Simulation summary

compound	case	theory	remark	bond length d_Si–H in the product for the bond formed in the reaction [Å]
dimerized Si(100)-(2×1) with one terminal Si-Cl bond per dimer atom	etch step (*Si)SiCl3 + H2O(g) → *SiH + SiCl3(OH)(g) (H2O breaking the last Si-Si back bond; once the site has reacted with 2 Cl2), supercell cross-section 1.18 nm²	r²SCAN+rVV10	includes the strain of a crowded layer; may include the relief of strain in an etched pit	1.47